At the WC level, CsKGe2I6 (space group R3m, no. 160) (remark: doubtful: the cell and its end members may not have kept one structure) shows a ΔE_mix vs. R3m CsGeI3 and R3m KGeI3 of 0.097 meV/atom.